Calculations on a Zr atom (bonded to 7 O at 2.08 to 2.25 Å and 1 H at 2.38 Å; bonded to the added H; 2.7 Å into the orthorhombic Hf0.5Zr0.5O2 from the electrode's outer plane that the polarization points towards) at interstitial H (0.4 Å outside the electrode's outer plane that the polarization points towards) in a stack of metal–insulator–metal stack of o-Hf0.5Zr0.5O2 and two W(001) contacts, enriched in oxygen by 6.0 atoms per nm² with LAK ΔSCF on r²SCAN geometries (remark: atoms' shifts narrowly missed their lab check; one small model of the interface; the stack has a lower, rebuilt form; a final state screened by an electron from the metal, up to 1 eV under the poorly screened one; the oxide's binding energies are probably too high) yield a Zr 3d binding energy relative to gas-phase ZrF4 (solid referenced to the Fermi level, gas to the vacuum level) of -9.19 eV.
Calculations on a Zr atom (bonded to 7 O at 2.00 to 2.48 Å; 3.0 Å into the amorphous ZrO2 from the electrode's outer plane) in a stack of TiN(001)–amorphous ZrO2–TiN(001) junction with r²SCAN ΔSCF (remark: atoms' shifts narrowly missed their lab check; one small model of the interface; the stack has a lower, rebuilt form; a final state screened by an electron from the metal, up to 1 eV under the poorly screened one; the oxide's binding energies are probably too high) yield a Zr 3d binding energy relative to gas-phase ZrF4 (solid referenced to the Fermi level, gas to the vacuum level) of -8.71 eV.
With PBEsol ΔSCF on r²SCAN geometries, we obtain for a Zr atom (bonded to 6 O at 2.00 to 2.58 Å and 1 Cl at 2.52 Å; bonded to the added Cl; 2.9 Å into the orthorhombic Hf0.5Zr0.5O2 from the electrode's outer plane that the polarization points away from) at Cl on O's site (1.6 Å into the orthorhombic Hf0.5Zr0.5O2 from the electrode's outer plane that the polarization points away from) in a stack of orthorhombic Hf0.5Zr0.5O2 between TiN(111) electrodes with 5.6 more O per nm² (remark: atoms' shifts narrowly missed their lab check; one small model of the interface; the oxide has a head-to-head domain wall; a final state screened by an electron from the metal, up to 1 eV under the poorly screened one; the oxide's binding energies are probably too high) a Zr 3d binding energy relative to gas-phase ZrF4 (solid referenced to the Fermi level, gas to the vacuum level) of -9.03 eV.